First-principles data

ωB97M-V//PBE0-D3(BJ) predicts that the gas-phase reaction PMe2(iPr) → PMe2 + iPr has a BDE_298 of 290.9 kJ/mol, a reaction Gibbs free energy at 298 K and 1 bar of 231 kJ/mol, a reaction Gibbs free energy at 500 K and 1 bar of 191 kJ/mol and a reaction Gibbs free energy at 700 K and 1 bar of 151 kJ/mol. r2SCAN on r2SCAN+rVV10 geometries gives a C atom (in C6H19HfN4; bonded to 3 H and C; one of 2 alike) of the adsorbed product of the step N-Hf(NEtMe)3* + N2H4 → N-Hf(NEtMe)2(NHNH2)* + HNEtMe (earlier: Hf(NEtMe)4 binds at N-H and loses NEtMe as HNEtMe) on β-Si3N4(0001) with 6.0 NH2 and 6.0 NH per nm² (coverage 0.67 per nm²) (remark: the product may have lower forms) a net Bader charge of the carbon atom in the ground state of 0.00 e, a Bader charge on C in the core-hole state, including the charge of the hole of -1.15 e, a change in adsorbate Bader electron population from the ground state to the core-hole state (overestimates electron transfer) of 0.09 and a difference between the highest and lowest initial-state C 1s shifts of like atoms of 0.08 eV. r2SCAN gives an O atom (bonded to 1 In and 2 Ga; 2.70 Å from the defect) at an O vacancy (charge 0; the missing O was bonded to 2 Ga and 1 Zn; nearest metals Zn at 1.3 Å, Ga at 1.6 Å, Ga at 1.7 Å, Ga at 3.5 Å and In at 3.8 Å) in low-density non-crystalline InGaZnO4 (mass density 4.75 g/cm³) (remark: such values missed their lab check; a learned potential made the glass) a ¹⁷O QCC (C_Q) of 5.04 MHz and an electric-field-gradient (EFG) asymmetry η of 0.76. r2SCAN+rVV10 gives the band of the antisymmetric Mo-F stretch of F bonded to Mo (mixed with the bend of OH bonded to two Al; the lower in wavenumber of 2 such; one mode per cell) at the reacting site after the step O-H* + MoF6 → O-MoF5* + HF on hydroxylated α-Al2O3(0001), with 15.3 bridging OH per nm² (1.4 nm² cell) (remark: the product may have lower forms) a mean internuclear distance r of the bonds taking part in the stretch of 1.880 Å and a longitudinal interatomic force constant (Cartesian IFC) of the bond of 18.8 eV/Å². DD-PBE0 on HSE06 geometries predicts that an interstitial ruthenium atom in baddeleyite-type HfO2 (charge +1, spin 1/2, about Ci symmetry, nucleus: Ru with 4 O at 2.06 to 2.07 Å and 2 Hf at 2.52 Å, part of the defect and with the most spin) has a ∫(ρ↑ − ρ↓) dV over the atom's Voronoi cell of 0.853 electrons. LAK ΔSCF on r2SCAN geometries predicts that an In atom (neighbours O at 2.02, 2.08, 2.12, 2.13 and 2.15 Å; nearest metal In at 3.12 Å) in amorphous In-Ga-Zn oxide (In:Ga:Zn = 2:1:1) (defect-free, quenched sample 7) (remark: not checked against measurements; a learned potential made the glass) has a ΔE_B(In 3d) with respect to the pristine-film In average of -0.14 eV. B2GP-PLYP-D3(BJ)//ωB97X-D3(BJ) gives the gas-phase dissociative electron attachment e⁻ + Ir(hfac)(CO) → Ir(hfac)⁻ + CO (hfac: hexafluoroacetylacetonato) (remark: not checked against measurements) a thermodynamic energy threshold E_thr at 0 K of 1.63 eV. r2SCAN+rVV10 gives polar orthorhombic (Pca21) Hf0.5Zr0.5O2 with Ga on 3.12% of the cation sites and Ta on 3.12% of the cation sites (stress-free, one quasi-random Hf15Zr15GaTaO64 cell, single domain, axis 1 the long one and 3 along the polarization as counted from fluorite) (remark: not checked against measurements) a C11 of 367 GPa, a C22 of 394 GPa, a C33 of 389 GPa, a C23 of 128 GPa, a C13 of 106 GPa and a C12 of 139 GPa. PBEsol predicts that perovskite-phase SrTiO3 with Ba occupying 1 of the Sr sites in 4 formula units ((111) film at +2% biaxial strain, space group Pm, pseudocubic axes a ≤ b ≤ c) (remark: not checked against measurements; for one orientation of the dopants; omits the quantum motion that keeps real SrTiO3 non-polar; includes local shifts around the defects) has a site-averaged Ti polar displacement δ_a of 0.108 Å, a mean polar displacement Δ_Ti along b of 0.096 Å and a polar displacement parallel to c averaged over titanium sites of 0.096 Å. scalar-relativistic CCSD(T) predicts that the Mg–Au pair (neutral atoms, isolated) (lowest state found, referenced to the free atoms) (remark: not checked against measurements) has an energy relative to the separated atoms at R = 1.2 Å of 49.60 eV, an energy relative to the separated atoms at R = 1.3 Å of 31.88 eV, an energy relative to the separated atoms at R = 1.4 Å of 20.41 eV, an energy relative to the separated atoms at R = 1.5 Å of 12.89 eV, an energy relative to the separated atoms at R = 1.6 Å of 7.879 eV and an energy relative to the separated atoms at R = 1.8 Å of 2.239 eV. HSE06 predicts that O on N's site next to a vacancy of Si in Si2N2O [Cmc21] (charge -2, spin 1/2, about C1 symmetry, nucleus: Si with 3 N at 1.64 to 1.77 Å and 1 O at 1.65 Å, 3.08 Å from the atom with the most spin) has a ∫(ρ↑ − ρ↓) dV over the atom's Voronoi cell of -0.003 electrons, a s-orbital spin population in the atom's PAW sphere of -0.001 electrons, a site-projected net spin of p character (PAW sphere) of -0.001 electrons and an atomic d spin population ρ_d (PAW sphere) of 0.001 electrons. transition-state theory on r2SCAN-D4//PBE0-D3(BJ) predicts that the gas-phase reaction GaH2(iPr) → GaH3 + propene (remark: not checked against measurements) has a log10 of the high-pressure-limit rate constant in s⁻¹ at 200 °C of -0.1, a log10 of the high-pressure-limit rate constant in s⁻¹ at 300 °C of 2.2 and a log10 of the high-pressure-limit rate constant in s⁻¹ at 400 °C of 3.8.